- uncovered (0001) face of ruthenium, surface Ru atom (bonded to 9 Ru, and to Ru of the adsorbate; level with the adsorbate-free surface's top heavy atom) beside intact adsorbed RuCp2, surface concentration Γ = 0.99 nm⁻²: r2SCAN ΔSCF on r2SCAN+rVV10 geometries (remark: its lab check passed, but had no case like this; partly dissociated, with a bond stretched by over 18%; at best metastable, as a reacted form is lower) core-level Ru 3d5/2 binding energy (from the Fermi level, calibrated to one measured line) 279.62 eV, core-level Ru 3d5/2 binding-energy shift (relative to the substrate's own line) -0.37 eV, initial-state part of the Ru 3d5/2 shift (relative to the substrate's own line) -0.29 eV, final-state (screening) part of the Ru 3d5/2 shift (relative to the substrate's own line) -0.08 eV